Simulation summary

4H-carborundum [P6_3mc], substitutional Ir on the C site (Ir_C), 4H polytype, quasi-cubic (k) C site, charge +1 by DFT (PBEsol) (remark: from a small supercell, whose images affect the defect strongly) → on-site IFC of Ir (softest axis) 27.7 eV/Å², on-site force constant of Ir along the intermediate principal axis 27.7 eV/Å², on-site spring constant k_max of iridium in the direction of greatest stiffness 28.2 eV/Å²
cubic diamond (carbon), Ir at a substitutional site (Ir_C), charge +1 by hybrid DFT (HSE06) (remark: from a small supercell, whose images affect the defect strongly) → isotropic on-site force constant of Ir 56.1 eV/Å²